bare (0001)-oriented ruthenium surface, surface Ru atom (bonded to 9 Ru, and to 2 C of the adsorbate; 0.1 Å above the adsorbate-free surface's top heavy atom) beside intact adsorbed hexafluoroacetylacetone (enol), adsorbed at a surface density of 0.99 × 10¹⁴ per cm² / r2SCAN on r2SCAN+rVV10 geometries / Bader charge on Ru in the ground state: 0.07 e / Bader charge of Ru with the core hole (hole charge included): -0.23 e
clean RuAl(110) slab, surface Ru atom (bonded to 6 Al and 4 Ru, and to 2 C of the adsorbate; 0.1 Å above the adsorbate-free surface's top heavy atom; one of 2 alike) beside intact adsorbed HfCp(NMe2)3, adsorbed at a surface density of 1.00 × 10¹⁴ per cm² / r2SCAN on r2SCAN+rVV10 geometries (remark: partly dissociated, with a bond stretched by over 18%; at best metastable, as a reacted form is lower) / Bader charge on Ru in the ground state: -1.52 e / Bader charge of Ru with the core hole (hole charge included): -1.43 e